DFT results

Crystal  Symmetry  Case  Method  Remark  A$_{iso}$(¹⁹⁹Hg) [MHz]  Anisotropic ¹⁹⁹Hg hyperfine constant b (A∥ = a + 2b) [MHz]
4H-SiC  -  mercury dopant on a silicon site (HgSi), 4H polytype, charge 0, spin 1, on the hexagonal site of Si, about Cs symmetry, nucleus: Hg with 4 C at 2.12 to 2.21 Å, part of the defect, 2.21 Å from the atom with the most spin  DFT-HSE06  the isotropic part lacks core polarization  -976  -95.1
rutile GeO$_{2}$  -  mercury dopant on a germanium site (HgGe), charge 0, spin 1, about D2h symmetry, nucleus: Hg with 6 O at 2.06 to 2.08 Å, part of the defect and with the most spin  r2SCAN on HSE06 geometries  the isotropic part lacks core polarization  -940  -19.5
diamond-cubic Ge  Fd-3m  Hg on Ge's site, at the measured lattice, charge -1, spin 1/2, about Cs symmetry, nucleus: Hg with 4 Ge at 2.50 to 2.59 Å, part of the defect, 2.59 Å from the atom with the most spin  r2SCAN on HSE06 geometries  probably depends on the cell's size; sensitive to the k-mesh; the isotropic part lacks core polarization  -321  106